DFT results

Q: What does r2SCAN+SOC give for Ca6PtAg [Amm2] (+2.25% uniaxial strain along [010], other dimensions held)?
A: The calculated band gap is 0.00 eV.

Q: What does DFT-HSE06 give for LiAg3HfSe4 [P-43m, no. 215]?
A: The calculated band gap is 2.18 eV.